r²SCAN+rVV10 run on C5H4AgN2O6Re in P21/c finished: G = 5.8 GPa, Young's modulus E = 16.0 GPa, Poisson ratio = 0.37, density = 3.46 g/cm^3, bulk modulus −V(∂P/∂V) = 17.0 GPa, A^U = 7.6
r²SCAN run on YScV2O8 in I-4m2 finished: G = 54.1 GPa, Young's modulus E = 145 GPa, Poisson ratio = 0.34, density = 4.02 g/cm^3, bulk modulus −V(∂P/∂V) = 147 GPa, A^U = 1.6
r²SCAN run on ScV₂Al₂₀ in Fd-3m finished: G = 60.7 GPa, Young's modulus E = 152 GPa, Poisson ratio = 0.25, density = 3.10 g/cm^3, bulk modulus −V(∂P/∂V) = 103 GPa, A^U = 0.10
r²SCAN+rVV10 run on Y₂InP in R-3m finished: G = 37.8 GPa, Young's modulus E = 95.2 GPa, Poisson ratio = 0.26, density = 5.17 g/cm^3, bulk modulus −V(∂P/∂V) = 66.4 GPa, A^U = 1.8
r²SCAN+rVV10 run on Bi3Te4 in Cmmm finished: G = 14.5 GPa, Young's modulus E = 38.7 GPa, Poisson ratio = 0.33, density = 7.56 g/cm^3, bulk modulus −V(∂P/∂V) = 38.2 GPa, A^U = 5.6
r²SCAN run on Pd3Pt5 in P4/mmm finished: G = 62.6 GPa, Young's modulus E = 172 GPa, Poisson ratio = 0.38, density = 17.7 g/cm^3, bulk modulus −V(∂P/∂V) = 232 GPa, A^U = 0.58
r²SCAN+rVV10 run on LiSc₃Cl₈ in R-3m finished: G = 12.7 GPa, Young's modulus E = 32.0 GPa, Poisson ratio = 0.27, density = 2.61 g/cm^3, bulk modulus −V(∂P/∂V) = 20.7 GPa, A^U = 2.3
r²SCAN run on YSc₂ZnN in P4/mmm finished: G = 74.0 GPa, Young's modulus E = 179 GPa, Poisson ratio = 0.21, density = 4.64 g/cm^3, bulk modulus −V(∂P/∂V) = 102 GPa, A^U = 0.13
r²SCAN run on La₂PdAl₆Si₄ in R-3m finished: G = 46.9 GPa, Young's modulus E = 119 GPa, Poisson ratio = 0.27, density = 4.06 g/cm^3, bulk modulus −V(∂P/∂V) = 85.3 GPa, A^U = 0.37
r²SCAN run on Ag2PdO2 in C2/m finished: G = 22.0 GPa, Young's modulus E = 61.7 GPa, Poisson ratio = 0.40, density = 8.68 g/cm^3, bulk modulus −V(∂P/∂V) = 93.4 GPa, A^U = 5.9
r²SCAN run on HfZrO in P2₁/c finished: G = 111 GPa, Young's modulus E = 275 GPa, Poisson ratio = 0.24, density = 10.2 g/cm^3, bulk modulus −V(∂P/∂V) = 174 GPa, A^U = 0.01
r²SCAN run on MgAu₃Al₂ in P4/mmm finished: G = 24.9 GPa, Young's modulus E = 69.9 GPa, Poisson ratio = 0.40, density = 11.2 g/cm^3, bulk modulus −V(∂P/∂V) = 118 GPa, A^U = 2.7
r²SCAN+U run on ZnNi3B4O10 in P1 finished: G = 57.6 GPa, Young's modulus E = 153 GPa, Poisson ratio = 0.33, density = 4.35 g/cm^3, bulk modulus −V(∂P/∂V) = 137 GPa, A^U = 1.6
r²SCAN run on Mg₂ScO₂(BO₃) in Pbam finished: G = 91.5 GPa, Young's modulus E = 230 GPa, Poisson ratio = 0.26, density = 3.40 g/cm^3, bulk modulus −V(∂P/∂V) = 157 GPa, A^U = 0.61
r²SCAN+rVV10 run on Ba₂InGa₂Sb₄ in C2/m finished: G = 21.3 GPa, Young's modulus E = 53.8 GPa, Poisson ratio = 0.26, density = 6.12 g/cm^3, bulk modulus −V(∂P/∂V) = 36.3 GPa, A^U = 0.88
r²SCAN+rVV10 run on Ge4P3 in R-3m finished: G = 43.5 GPa, Young's modulus E = 108 GPa, Poisson ratio = 0.24, density = 5.07 g/cm^3, bulk modulus −V(∂P/∂V) = 68.4 GPa, A^U = 0.52
r²SCAN run on Co₂Ni₄Cu in R-3m finished: G = 94.8 GPa, Young's modulus E = 247 GPa, Poisson ratio = 0.31, density = 9.23 g/cm^3, bulk modulus −V(∂P/∂V) = 211 GPa, A^U = 1.4
r²SCAN run on Ca4LaMg5 in P4/mmm finished: G = 15.8 GPa, Young's modulus E = 39.8 GPa, Poisson ratio = 0.26, density = 2.22 g/cm^3, bulk modulus −V(∂P/∂V) = 27.6 GPa, A^U = 3.3
r²SCAN run on Pd2O2F3 in C2/c finished: G = 44.1 GPa, Young's modulus E = 118 GPa, Poisson ratio = 0.33, density = 6.30 g/cm^3, bulk modulus −V(∂P/∂V) = 116 GPa, A^U = 1.1
r²SCAN+rVV10 run on BaHfBi₂ in R-3m finished: G = 27.8 GPa, Young's modulus E = 70.5 GPa, Poisson ratio = 0.27, density = 9.05 g/cm^3, bulk modulus −V(∂P/∂V) = 50.5 GPa, A^U = 2.2
r²SCAN run on LaYIn₂ in Fm-3m finished: G = 25.1 GPa, Young's modulus E = 65.5 GPa, Poisson ratio = 0.31, density = 6.61 g/cm^3, bulk modulus −V(∂P/∂V) = 56.2 GPa, A^U = 3.6
r²SCAN run on CaAg₂Au₂ in I4/mmm finished: G = 16.7 GPa, Young's modulus E = 46.8 GPa, Poisson ratio = 0.40, density = 10.1 g/cm^3, bulk modulus −V(∂P/∂V) = 78.9 GPa, A^U = 6.1
r²SCAN run on ScTiIrZn in F-43m finished: G = 47.7 GPa, Young's modulus E = 129 GPa, Poisson ratio = 0.35, density = 9.00 g/cm^3, bulk modulus −V(∂P/∂V) = 148 GPa, A^U = 0.11
r²SCAN+rVV10 run on P₂S₇ in P-1 finished: G = 8.9 GPa, Young's modulus E = 21.7 GPa, Poisson ratio = 0.22, density = 2.22 g/cm^3, bulk modulus −V(∂P/∂V) = 12.2 GPa, A^U = 1.6